Calculated properties

Q: What does a learned potential, harmonic, on a structure that the potential relaxed and DFT didn't give for LiAuTe in P63mc (element: Te)?
A: The lowest optical phonon at Γ (negative if imaginary) by a learned potential is 25 cm⁻¹, the highest phonon at Γ without the LO shift by a learned potential is 255 cm⁻¹, the lowest phonon among the waves that double the cell (negative if imaginary) by a learned potential is -9 cm⁻¹, the most imaginary phonon (negative, or 0 if there is none) by a learned potential is -9 cm⁻¹ and the top of the phonon spectrum by a learned potential is 278 cm⁻¹.

Q: What does r2SCAN+rVV10 give for ordered LiGa0.5Al0.5O2 in P21, no. 4?
A: The volume is 10.3 Å³ per atom.

Task: estimate the r2SCAN+D4 result for Ge2Br in P-3m1, no. 164.
Answer: net magnetic moment 0.00 μB per atom

Q: What does r2SCAN give for Rb2PbGeBr6 in Pc?
A: The static dielectric constant is 15.8.

Q: What does r2SCAN+D4 give for tungsten telluride in P-6m2, no. 187?
A: The computed Kane energy of the transition across the least direct gap is 2.27 eV.

Q: What does r2SCAN+rVV10 give for Ba3SbI3 in Pm-3m, no. 221?
A: The density-of-states mass of the electrons is 1.09 mₑ, the electron mass in the lightest direction is 0.45 mₑ, the electron mass in the heaviest direction is 0.45 mₑ, the electrons' distance to the next band at their edge is 0.00 eV, the density-of-states mass of the holes is 0.88 mₑ and the hole mass in the lightest direction is 0.42 mₑ.

Q: What does r2SCAN give for Ti2In5C in P-3m1, no. 164?
A: The volume is 20.3 Å³ per atom.

Q: What does r2SCAN give for Zr5Ga3H in P63/mcm, no. 193?
A: The volume is 18.0 Å³ per atom.